Computed values

crystal	system	functional	remark	result
bare amorphous Al2O3	surface Al atom (bonded to 4 O; 2.4 Å below the adsorbate-free surface's top heavy atom) beside reacted SiCl4 (split into Cl2Si (on O) and 2 × Cl (on Al)), coverage 0.90 per nm²	HSE06 ΔSCF on r2SCAN+rVV10 geometries	its lab check passed, but had no case like this; one small patch, and a learned potential made the glass; its calibration, in a metal, may not carry over; other products may be lower	Al 2p3/2 BE (vs. E_vac of the adsorbate-free surface, one-point calibration to experiment) 80.61 eV
clean NiAl(110) slab	surface Al atom (bonded to 6 Ni and 2 Al, and to F of the adsorbate; 0.2 Å above the adsorbate-free surface's top heavy atom; one of 2 alike) beside intact adsorbed SiF4, areal coverage of 1.08 per square nanometer	RPBE ΔSCF on r2SCAN+rVV10 geometries	its lab check passed, but had no case like this; partly dissociated, with a bond stretched by over 18%; its calibration, in a metal, may not carry over	aluminum 2p3/2 electron binding energy below the Fermi level after calibration against a single experimental peak 73.07 eV
bare Al(111)	surface Al atom (bonded to Al, and to 2 O, Cl and Mo of the adsorbate; 2.0 Å above the adsorbate-free surface's top heavy atom) beside the adsorbed product of the step MoO2Cl* → MoO2* + Cl* (earlier: MoO2Cl2 dissociates at its bond to Cl), coverage 0.91 per nm²	PBEsol ΔSCF on r2SCAN+rVV10 geometries	its lab check passed, but had no case like this; the product may have lower forms	aluminum 2p3/2 electron binding energy below the Fermi level after calibration against a single experimental peak 73.67 eV; aluminum 2p3/2 core-electron binding energy shift (ΔCEBE) from the same level in the substrate 1.03 eV
low-cristobalite SiO2 (101) facet terminated by single silanols at 4.9/nm²	Al atom (in C6H19AlHfN3O2; bonded to 2 O, and to 2 O of the surface) of the adsorbed product of the step Al-O-H* + Hf(NMe2)4 → Al-O-Hf(NMe2)3* + HNMe2 (earlier: AlMe3 monomer binds at O-H and loses Me as CH4, then H2O replaces the grafted group's Me with OH, releasing CH4 (twice)), areal coverage of 0.61 per square nanometer	r2SCAN ΔSCF on r2SCAN+rVV10 geometries	its lab check passed, but had no case like this; its calibration, in a metal, may not carry over; the product may have lower forms	Al 2p3/2 BE (vs. E_vac of the adsorbate-free surface, one-point calibration to experiment) 80.01 eV
Ir(111)-(2×2) with 0.25 ML of O in fcc sites	Al atom (bonded to O and 2 C, and to O of the surface) of intact adsorbed AlMe2(OiPr), areal coverage of 0.98 per square nanometer	r2SCAN ΔSCF on r2SCAN+rVV10 geometries	its lab check passed, but had no case like this; its calibration, in a metal, may not carry over; at best metastable, as a reacted form is lower	aluminum 2p3/2 electron binding energy below the Fermi level after calibration against a single experimental peak 72.33 eV
clean AlN(10-10) slab	surface Al atom (bonded to 3 N, and to S of the adsorbate; 0.1 Å below the adsorbate-free surface's top heavy atom) beside intact adsorbed EtSH, areal coverage of 1.08 per square nanometer	HSE06 ΔSCF on r2SCAN+rVV10 geometries	its lab check passed, but had no case like this; its calibration, in a metal, may not carry over; at best metastable, as a reacted form is lower	Al 2p3/2 BE (vs. E_vac of the adsorbate-free surface, one-point calibration to experiment) 77.86 eV
InGaZnO4 (amorphous, bare surface)	Al atom (in CH3AlCl; bonded to C and Cl, and to 2 O of the surface) of reacted AlMe2Cl (split into CH3AlCl (on O) and CH3 (on O)), areal coverage of 0.86 per square nanometer	HSE06 ΔSCF on r2SCAN+rVV10 geometries	its lab check passed, but had no case like this; one small patch, and a learned potential made the glass; its calibration, in a metal, may not carry over; other products may be lower	Al 2p3/2 BE (vs. E_vac of the adsorbate-free surface, one-point calibration to experiment) 79.77 eV
clean RuAl(110) slab	surface Al atom (bonded to 6 Ru and 2 Al, and to 2 F of the adsorbate; 0.2 Å above the adsorbate-free surface's top heavy atom) beside reacted SF6 (split into F3S (on Ru), 2 × F (on Al and Ru) and F (on Al)), areal coverage of 1.00 per square nanometer	r2SCAN ΔSCF on r2SCAN+rVV10 geometries	its lab check passed, but had no case like this; its calibration, in a metal, may not carry over; other products may be lower	aluminum 2p3/2 electron binding energy below the Fermi level after calibration against a single experimental peak 73.04 eV
β-Si3N4(0001) termination carrying 6.0 NH2 + 6.0 NH per nm²	Al atom (in C4H10AlO; bonded to O and C, and to 3 N of the surface) of the adsorbed product of the step N-H* + AlMe2(OiPr) → N-AlMe(OiPr)* + CH4, areal coverage of 0.67 per square nanometer	PBEsol ΔSCF on r2SCAN+rVV10 geometries	its lab check passed, but had no case like this; its calibration, in a metal, may not carry over; the product may have lower forms	Al 2p3/2 BE (vs. E_vac of the adsorbate-free surface, one-point calibration to experiment) 77.09 eV